First-principles data

Crystal, Symmetry, System, Method, Remark, Substitution energy E_sub [eV]
CaCu2AlS4, I-42m, "Cd substituting for Al, 1 in 4", rMS-RPBEl, doubtful: it includes the strain energy of another functional's geometry, 2.6
HfRuCo2B, "P2/m, no. 10", "Ag substitutional on Ru, 1 in 6", vdW-DF2, doubtful: it includes the strain energy of another functional's geometry, 2.5